Simulation summary

a-InGaZnO4 (cooling rate 3 K/ps), Ga atom (bonded to 5 O; to 6 O without the defect; 2.27 Å from the defect) at an O vacancy (charge +2; the missing O was bonded to 2 In and 2 Ga; nearest metals Ga at 2.0 Å, Ga at 2.3 Å, In at 2.5 Å, In at 2.5 Å and Ga at 3.0 Å); LAK on r2SCAN geometries (remark: such values missed their lab check; a learned potential made the glass); quadrupole coupling C_Q of ⁷¹Ga: 13.3 MHz